DFT results

- ordered Sn0.5Ge1.5O3 (R3), external pressure of 1 GPa: SCAN+rVV10 volume 13.8 Å³ per atom